DFT results

When In substituting for Ni in CrB-type NiB (1 out of 12) is calculated with HSE06, the N(E) within ~0.4 eV of EF is 0.235 states/eV per atom.
We ran PBEsol on a (010)-oriented surface of NbAlO4 [P21212, #18] (7.4 Å thick layer) and found that its calculated min. direct gap is 2.326 eV.
We ran r2SCAN on Ag4Au [I4/m, #87] and found that its volume per atom is 17 Å^3/atom.
We ran r2SCAN on Au4Si [C2221] and found that its volume per atom is 18 Å^3/atom.
When a (11-20)-oriented surface of In2NiPt3La2 [P3m1, #156] (4.6 Å thick layer) is calculated with HISS, the calculated electronic band gap is 0.0 eV.
When MgLiLa3Sr [I4/mmm, #139] is calculated with PET-OMat-S (machine-learned potential), the volume per atom is 35 Å^3/atom.
We ran rVV10 on a 2D slab of Sn4TiS9Se [Cm, #8] (1 layer thick) and found that its cleavage energy Ecl is 0.4 J/m^2.
We ran r2SCAN on a neutral Mn monovacancy in ZnMnZr2 [P4/mmm, #123] (32-atom supercell, elemental reference states) and found that its defect formation energy is 0.6 eV.
When a (110)-oriented surface of AgAsO3 [C2/m, #12] (4.1 Å thick layer) is calculated with LDA, the surface energy γ is 0.6 J/m^2.
We ran r2SCAN on Ga substituting for Au in AuPtRhTi [I-4m2, #119] (1 out of 8) and found that its N(E) within ~0.4 eV of EF is 0.483 states/eV per atom.
When N substituting for O in AuBaO2 [P63/mmc, #194] (1 out of 16) is calculated with TM, the substitutional energy is 3.8 eV.
When Se substituting for S in LiSbS [P21/m] (1 in 8) is calculated with SG4, the substitutional energy is 0.2 eV.
When a neutral S-on-W antisite (6-fold site) in a sheet of WSTe (cell size N_atoms = 36) is calculated with PBEsol, the E_vac − E_VBM is 4.7 eV.
When Ba4Te3Se [Im-3m, #229] is calculated with r2SCAN, the effective mass of electrons is 0.31 m_e.
When ZrTl2Br6 [C2/m, #12] is calculated with HSE12, the effective mass of electrons is 1.54 m_e.
When the (100) surface of Co4Ni8Cu [C2/m] (11.6 Å film) is calculated with r2SCAN+rVV10, the N(E) within ~0.2 eV of EF is 0.962 states/eV per atom, the spin polarization P close to the Fermi level is -69.38 % and the highest spin moment of any atom is 2.142 μB.